DFT results

Q: What does PBEsol give for antiperovskite Ni₃GaC?
A: The computed band gap is 0.0 eV.

Q: What does PBE give for Ge1 O8 Zr3 [I4/mmm]?
A: The formation energy is -2.7 eV/atom.

Q: What does PBEsol give for Al2 Ga1 O6 Sc1 [R3] (+3.38% shear deformation between [11̄00] and [0001])?
A: The energy relative to the unstrained cell is 3.266 meV/atom and the shear stress is 3.197 GPa.

Task: estimate the PBEsol result for Co4 Nb1 Ti1 [F4̄3m] (biaxial ε_∥ = +3%, (110) plane).
Answer: density of states within about 0.2 eV of the Fermi level 1.621 states/eV per atom, energy relative to the unstrained cell 28.31 meV/atom and mean in-plane stress, positive in tension 12.16 GPa

Task: estimate the PET-OMat-S (machine-learned potential) result for GaAlPBi [Pmm2] (remark: without LO-TO splitting).
Answer: highest zone-center phonon 369 cm-1

Q: What does PBE give for HfZr3O8 [P-4m2] (+1.5% biaxial strain in the (001) plane)?
A: The strain normal to the (001) plane is -0.562 %.

Q: What does r2SCAN give for Al4 N6 Sc1 Y1 [Cm] (biaxial ε_∥ = +0.75%, (001) plane)?
A: The electron effective mass is 0.43 m_e.

Task: estimate the revPBE result for La1 O6 Sr1 Tl1 W1 [F4̄3m] (using the KSrLaWO₆ cell parameters).
Answer: electron effective mass 0.66 m_e

Task: estimate the r2SCAN result for La [Im-3m].
Answer: density 5.984 g/cm³, mean distance to the nearest neighbour 3.686 Å, lattice constant a 4.256 Å and shortest distance from La to another atom 3.686 Å
When it is measured, the density is 5.97 g/cm³ (bcc) and a = 4.26 Å (high-temperature phase above 887 °C).

Q: What does PBEsol give for B8 Fe1 Mn1 [P2/m]?
A: The density is 4.625 g/cm³, the mean distance to the nearest neighbour is 1.762 Å, the lattice constant a is 4.518 Å, the lattice constant b is 2.964 Å, the lattice constant c is 5.289 Å and the β of the conventional cell is 90.05 °.

Task: estimate the PBE result for a 2D sheet of SnI₂ (tin diiodide) (using the PbI₂ cell parameters).
Answer: ionization potential 6.1 eV

Q: What does HSE06@PBE give for Mo1 O6 W1 [P4mm] (biaxial ε_∥ = +2%, (001) plane)?
A: The computed smallest direct gap is 1.776 eV.

Task: estimate the PET-OMat-S (machine-learned potential) result for Ga2 Ge1 In2 Te5 [R3m].
Answer: bulk modulus 40 GPa

Task: estimate the PBEsol result for Ge1 Si2 Sn2 [R3m] (biaxial ε_∥ = -2%, (0001) plane).
Answer: strain normal to the (0001) plane 0.988 %

Task: estimate the r2SCAN result for Hf1 Nb1 O6 Pb2 [R3m] (9 GPa).
Answer: density of states at the Fermi level 0.426 states/eV per atom

Task: estimate the PET-OMAD-S (machine-learned potential) result for Pb1 Pd1 Pt1 Sb1 [P3m1].
Answer: shear modulus (Hill average) 30.13 GPa, Young's modulus (Hill average) 82.82 GPa, elastic constant C11 136.4 GPa, elastic constant C12 94.58 GPa, elastic constant C13 89.22 GPa and elastic constant C33 176.9 GPa